The etch step (*O)3Si(OH) + HBr(g) → (*O)3SiBr + H2O(g) (HBr replacing OH) on amorphous SiO2 surface bearing 4.1 OH per square nanometre (at one SiO₄ unit with initial-state Si–O distances of 1.59, 1.61, 1.64 and 1.65 Å, lateral cell area 1.45 nm²) was studied in r2SCAN+rVV10 (remark: not checked against measurements; one patch of a glass that a learned potential made; one site of one small amorphous model; the surface is metastable, as it has a lower form), where its E_ads of the reactant prior to reaction (more negative = stronger binding) equals -0.49 eV, its ΔE_r from isolated reactants to desorbed products equals 0.62 eV, its reaction energy from the separated reactants to the adsorbed products, before desorption equals 0.38 eV and its product desorption energy equals 0.23 eV.
Within RPBE//r2SCAN+rVV10, the etch step (*Ge)(*Si)SiF2 + F2(g) → (*Si)SiF3 + *GeF (F2 breaking the Si-Ge back bond; once the site has reacted with 1 F2) on Si0.5Ge0.5(100)-(2×1) surface, each dimer atom capped by one F (initial bonded neighbors of one Si at the site: F 1.59 Å, F 1.59 Å, Si 2.34 Å, Ge 2.38 Å, 1.22 nm² slab cell) (remark: not checked against measurements; one random arrangement of the alloy) is found to have an E_ads of the reactant prior to reaction (more negative = stronger binding) of 0.17 eV, an energy of reaction, separated reactants to product of -5.85 eV and a lowest reaction energy found among the sites, separated reactants to product of -6.08 eV.
Within RPBE//r2SCAN+rVV10, the etch step (*Si)SiH2(OH) + HF(g) → *SiH + SiH2F(OH)(g) (HF breaking the last Si-Si back bond) on H-terminated Si(111) with one H per top-layer Si atom (1.15 nm² supercell) (remark: not checked against measurements) is found to have an E_ads of the reactant prior to reaction (more negative = stronger binding) of -0.20 eV, a ΔE_r from isolated reactants to desorbed products of -1.38 eV, a reaction energy from the separated reactants to the adsorbed products, before desorption of -1.28 eV and a product desorption energy of -0.10 eV.
The reaction O-Hf(C5H5)(NMe2)2* + H2O → O-Hf(C5H5)(NMe2)(OH)* + HNMe2 (co-reactant's ligand exchange; following O-H* + HfCp(NMe2)3 → O-Hf(C5H5)(NMe2)2* + HNMe2; the grafted Hf is bonded to two O of the surface) on hydroxylated monoclinic HfO2(-111), with 2.3 terminal OH and 2.3 bridging OH per nm² (1.31 nm² cell) was studied in ωB97M-V//r2SCAN+rVV10 (remark: not checked against measurements), where its adsorption energy before reaction, E(adsorbed) − E(separated) equals -1.34 eV, its reaction energy after desorption of the gaseous product, relative to the separated reactants equals -1.02 eV and its reaction energy from separated reactants to adsorbed products, before desorption equals -0.03 eV.